Computed values

## Ir2 Li1 Si2 Sn1 (#194)
DFT-r2SCAN results
bulk modulus: 164 GPa

## Lu2IrIn (Fm-3m)
r²SCAN+rVV10 results
bulk modulus: 114 GPa

## Ge1 In4 Na16 Te12 (#197)
DFT-r2SCAN results
bulk modulus: 20 GPa

## Ba2 Hf3 O8 (#12)
DFT-r2SCAN results
bulk modulus: 112 GPa

## Cd1 Mo2 N4 Zn1 (#164)
DFT-r2SCAN results
bulk modulus: 250 GPa

## K1 Nb1 S2 (#194)
r²SCAN+rVV10 results
bulk modulus: 81 GPa

## Co1 Cu1 Ni2 Si4 (#166)
DFT-PBEsol results
bulk modulus: 189 GPa

## F6 Mg2 Zn1 (#58)
DFT-r2SCAN results
bulk modulus: 109 GPa

## Be2 Pd1 (#227)
DFT (LDA) results
bulk modulus: 188 GPa

## Be2 Ca1 N2 (#140)
DFT-r2SCAN results
bulk modulus: 121 GPa

## Ho2 Sr1 Te3 (#164)
DFT-r2SCAN results
bulk modulus: 55 GPa

## B2 Mg2 O1 (#166)
DFT-r2SCAN results
bulk modulus: 155 GPa

## Cs1 Ga4 Na3 Sb16 (#6)
r²SCAN+rVV10 results
bulk modulus: 26 GPa

## Al2 N4 Ti1 Zn1 (#31)
DFT-r2SCAN results
bulk modulus: 191 GPa

## Cs5 P3 Sn1 (#12)
DFT-r2SCAN results
bulk modulus: 10 GPa

## Al3 Li1 Sb2 Te2 (#115)
r²SCAN+rVV10 results
bulk modulus: 42 GPa

## Mn3 O8 Pb2 (#198)
DFT-r2SCAN results
bulk modulus: 98 GPa

## Ga1 Te2 Y1 (#166)
r²SCAN+rVV10 results
bulk modulus: 36 GPa

## B1 Ba1 F2 Ga1 O3 (#176)
DFT-r2SCAN results
bulk modulus: 78 GPa

## Dy2ScAlO6 (P21/c)
r²SCAN+rVV10 results
bulk modulus: 204 GPa

## In1 O2 Tl1 (#46)
DFT-r2SCAN results
bulk modulus: 48 GPa

## selenious anhydride (#135)
r²SCAN+rVV10 results
bulk modulus: 31 GPa

## SnSbSe3 (R3m)
r²SCAN+rVV10 results
bulk modulus: 39 GPa

## Y3Zr9Pt9Au3Sb16 (R3m)
DFT-r2SCAN results
bulk modulus: 85 GPa

## Hf1 Lu2 S5 (#12)
r²SCAN+rVV10 results
bulk modulus: 50 GPa

## orthorhombic germanium(II) sulfide (#62)
r²SCAN+rVV10 results
bulk modulus: 31 GPa
observed: bulk modulus = 40.7 GPa (alpha-SnS type)

## Sc2 Se1 (#164)
DFT-r2SCAN results
bulk modulus: 70 GPa

## H7 Li6 Pd2 (#225)
DFT-PBEsol results
bulk modulus: 67 GPa

## ordered K$_{0.5}$Na$_{0.5}$Cl (#166)
r²SCAN+rVV10 results
bulk modulus: 25 GPa

## Al2 Ca3 Ga1 Ge3 K1 O14 (#8)
r²SCAN+rVV10 results
bulk modulus: 92 GPa

## Ba2HgTe3 (Pnma)
DFT-r2SCAN results
bulk modulus: 30 GPa

## Hg1 O4 Si1 Zn1 (#82)
DFT-r2SCAN results
bulk modulus: 100 GPa